Simulation summary

thermal ALD of Al3Sc on Al/Sc-terminated Al3Sc(111) from ScCl3, then AlH(CH3)2, doses: 10 Pa for 2 s then 100 Pa for 10 s, with 5 s purges; a mean-field microkinetic model on r2SCAN+rVV10//rev-vdW-DF2 (worse than guessing on published processes) (remark: this model missed its lab check; saturation is unsure, as dense layers rebuild the surface; the cycles deposit an excess of the co-reactant's metal, with solid C favoured; the co-reactant alone keeps depositing its own metal); net Al growth per cycle (200 °C) 20 atoms/nm²; net Sc growth per cycle (200 °C) 0.041 atoms/nm²; net Al growth per cycle (300 °C) 3700 atoms/nm²; net Sc growth per cycle (300 °C) 0.00 atoms/nm²; net Al growth per cycle (400 °C) 210000 atoms/nm²; net Sc growth per cycle (400 °C) 0.00 atoms/nm²
thermal ALD of RhAl on Al/Rh-terminated RhAl(110) from Rh(acac)(CO)2, then Al(CH3CH(CH2)CH3)3, doses: 10 Pa for 2 s then 100 Pa for 10 s, with 5 s purges, acac: acetylacetonate; a mean-field microkinetic model on rev-vdW-DF2 (worse than guessing on published processes) (remark: this model missed its lab check; the model has no sink for the precursor's carbon, so any that stays limits growth; saturation is unsure, as dense layers rebuild the surface; no growth of RhAl, with solid Al2O3 favoured; that may be false, as this functional puts deposition too far uphill; the co-reactant alone keeps depositing its own metal); net Al growth per cycle (200 °C) 0.00 atoms/nm²; net Rh growth per cycle (200 °C) 0.00 atoms/nm²; net Al growth per cycle (300 °C) 0.00 atoms/nm²; net Rh growth per cycle (300 °C) 0.00 atoms/nm²; net Al growth per cycle (400 °C) 0.00 atoms/nm²; net Rh growth per cycle (400 °C) 0.00 atoms/nm²
thermal ALD of TiAl on Al-terminated γ-TiAl(110) from Ti(N(CH3)2)4, then Al(CH3CH(CH2)CH3)3, doses: 10 Pa for 2 s then 100 Pa for 10 s, with 5 s purges; a mean-field microkinetic model on optB88-vdW//rev-vdW-DF2 (worse than guessing on published processes) (remark: this model missed its lab check; the model has no sink for the precursor's carbon, so any that stays limits growth; saturation is unsure, as dense layers rebuild the surface; growth, off the film's composition, with solid AlN favoured; the co-reactant alone keeps depositing its own metal); net Al growth per cycle (200 °C) 0.87 atoms/nm²; net Ti growth per cycle (200 °C) 0.29 atoms/nm²
thermal ALD of NiAl on Al/Ni-terminated NiAl(110) from Ni(iPr-dad)2, then AlH(CH3)2, doses: 10 Pa for 2 s then 100 Pa for 10 s, with 5 s purges, iPr-dad: 1,4-diisopropyl-1,4-diazabutadiene; a mean-field microkinetic model on r2SCAN+rVV10//rev-vdW-DF2 (worse than guessing on published processes) (remark: this model missed its lab check; the model has no sink for the precursor's carbon, so any that stays limits growth; saturation is unsure, as dense layers rebuild the surface; no growth of NiAl, with solid C favoured; that may be false, as this functional puts deposition too far uphill); net Al growth per cycle (100 °C) 0.00 atoms/nm²; net Ni growth per cycle (100 °C) 0.00 atoms/nm²; net Al growth per cycle (200 °C) 0.00 atoms/nm²; net Ni growth per cycle (200 °C) 0.00 atoms/nm²
thermal ALD of Al3Ti on Al-terminated Al3Ti(110) from Ti(N(CH3)2)3Cp, then AlH3(N(CH3)3), doses: 10 Pa for 2 s then 100 Pa for 10 s, with 5 s purges; a mean-field microkinetic model on rev-vdW-DF2 (worse than guessing on published processes) (remark: this model missed its lab check; the model has no sink for the precursor's carbon, so any that stays limits growth; saturation is unsure, as dense layers rebuild the surface; no growth of Al3Ti, with solid AlN favoured; that may be false, as this functional puts deposition too far uphill; the co-reactant alone keeps depositing its own metal; not yet steady); net Al growth per cycle (400 °C) 0.00 atoms/nm²; net Ti growth per cycle (400 °C) 0.00 atoms/nm²
thermal ALD of CuAl2 on Al-terminated θ-CuAl2(001) from [Cu(Me-amd)]2, then AlH(CH3)2, doses: 10 Pa for 2 s then 100 Pa for 10 s, with 5 s purges, Me-amd: N,N'-dimethylacetamidinate; a mean-field microkinetic model on r2SCAN+rVV10//rev-vdW-DF2 (worse than guessing on published processes) (remark: this model missed its lab check; growth from the precursor alone may be false; the precursor already loosens a ligand as it lands; the model has no sink for the precursor's carbon, so any that stays limits growth; saturation is unsure, as dense layers rebuild the surface; growth, with solid AlN favoured; the co-reactant alone keeps depositing its own metal); net Al growth per cycle (100 °C) 23 atoms/nm²; net Cu growth per cycle (100 °C) 8.3 atoms/nm²
thermal ALD of RuAl on Al-terminated RuAl(100) from Ru(acac)2(CO)2, then Al(CH3)3, doses: 10 Pa for 2 s then 100 Pa for 10 s, with 5 s purges, acac: acetylacetonate; a mean-field microkinetic model on r2SCAN+rVV10//rev-vdW-DF2 (worse than guessing on published processes) (remark: this model missed its lab check; the model has no sink for the precursor's carbon, so any that stays limits growth; saturation is unsure, as dense layers rebuild the surface; no growth of RuAl, with solid Al2O3 favoured; that may be false, as this functional puts deposition too far uphill); net Al growth per cycle (100 °C) 0.00 atoms/nm²; net Ru growth per cycle (100 °C) 0.00 atoms/nm²
Co₂(CO)₈/Al(CH₃CH(CH₂)CH₃)3 thermal ALD process for CoAl on Al/Co-terminated CoAl(110), doses: 10 Pa for 2 s then 100 Pa for 10 s, with 5 s purges; a mean-field microkinetic model on RPBE//rev-vdW-DF2 (worse than guessing on published processes) (remark: this model missed its lab check; growth from the precursor alone may be false; the model has no sink for the precursor's carbon, so any that stays limits growth; unlimited, CVD-like growth from an endless supply of gas, off the film's composition, with solid C favoured); net Al growth per cycle (100 °C) 0.00 atoms/nm²; net Co growth per cycle (100 °C) 1600 atoms/nm²; net Al growth per cycle (200 °C) 0.00 atoms/nm²; net Co growth per cycle (200 °C) 140000 atoms/nm²; net Al growth per cycle (300 °C) 0.00 atoms/nm²; net Co growth per cycle (300 °C) 170000 atoms/nm²
thermal ALD of IrAl on Al/Ir-terminated IrAl(110) from Ir(C2H4)2Cp, then AlCl3, then H2, doses: 10 Pa for 2 s then 100 Pa for 10 s then 100 Pa for 10 s, with 5 s purges; a mean-field microkinetic model on RPBE//rev-vdW-DF2 (worse than guessing on published processes) (remark: this model missed its lab check; the model has no sink for the precursor's carbon, so any that stays limits growth; no growth of IrAl; that may be false, as this functional puts deposition too far uphill); net Al growth per cycle (100 °C) 0.00 atoms/nm²; net Ir growth per cycle (100 °C) 0.00 atoms/nm²; net Al growth per cycle (200 °C) 0.00 atoms/nm²; net Ir growth per cycle (200 °C) 0.00 atoms/nm²; net Al growth per cycle (300 °C) 0.00 atoms/nm²; net Ir growth per cycle (300 °C) 0.00 atoms/nm²
Al₃Ta thermal ALD (TaF₅/purge/Al(CH₃CH(CH₂)CH₃)3/purge) on Al-terminated Al₃Ta(110), doses: 10 Pa for 2 s then 100 Pa for 10 s, with 5 s purges; a mean-field microkinetic model on optB88-vdW//rev-vdW-DF2 (worse than guessing on published processes) (remark: this model missed its lab check; the cycles deposit an excess of the co-reactant's metal, off the film's composition; the amount may depend on the film's assumed reach; the co-reactant alone keeps depositing its own metal); net Al growth per cycle (400 °C) 7e+06 atoms/nm²; net Ta growth per cycle (400 °C) 10 atoms/nm²